{"compound": "La7Pd3", "space_group": "No. 186", "system": "P in dilute solid solution", "method": "r2SCAN meta-GGA", "heat of solution of P on Pd's site [eV]": -3.28, "heat of solution of P on Pd's site at saturation [eV]": 0.40, "change of volume by one atom of P on Pd's site [Å³]": 0.6, "binding energy of P on Pd's site with a vacancy [eV]": 0.13}